tetragonal MoGa3 [P42/mnm], Al-on-Ga substitution (AlGa) (3-fold site), 1-in-24 replacement; PBEsol; substitution energy: 0.07 eV
wurtzite indium monobismuthide(11-20), 9.5 Å thick film; SOGGA; ionization energy: 4.30 eV
hexagonal MgV4AlC2 [P-6m2], Tl-on-Al substitution (Tl_Al), 1-in-4 replacement; PBEsol; density of states within about 0.4 eV of the Fermi level: 0.626 states/eV per atom
tetragonal La2Ta2O5Se2(101) [I4/mmm], 8.0 Å thick film; HSE06; calculated smallest direct gap: 0.561 eV